First-principles data

According to PBEsol+D3, Bi4AuAg3Cs8 in C2/m has a mean atomic volume of 40 Å³/atom.
At the r2SCAN level, Pt4Pd2FeCr in P4/mmm shows a mean atomic volume of 15 Å³/atom.
At the PBEsol level, Ag3CuSb4 in Cm shows a mean atomic volume of 21 Å³/atom.
According to PBEsol, Ca2Au2Cu in Immm has a mean atomic volume of 22 Å³/atom.
According to HSE06, Rb2AgAuH6 in I4/mmm has a mean atomic volume of 17 Å³/atom.
At the PET-OMAD-S (machine-learned potential) level, AuBa2Se in Cmcm shows a mean atomic volume of 34 Å³/atom.
According to r2SCAN, Sc2SbS in R3m has a mean atomic volume of 21 Å³/atom.
According to r2SCAN+D3(BJ), Ta2SnTe6 in P-1 has a mean atomic volume of 29 Å³/atom.